Simulation summary

crystal & symmetry & functional & result \\
\hline
TaNb2Rh5 & Pbam, No. 55 & r2SCAN meta-GGA & states at the Fermi level 0.82 per eV per atom \\
LiPuI3 & P21/m, No. 11 & HSE06 hybrid DFT & theoretical band gap 0.5 eV \\
C28H20CuN6O8S2 & P-1 & r2SCAN+rVV10 & electron effective mass 47.00 electron masses \\
ErCoIn5 & P4/mmm & r2SCAN meta-GGA & mean Bader charge (Er) 1.39 e; mean Bader charge (Co) -0.49 e; mean Bader charge (In) -0.18 e \\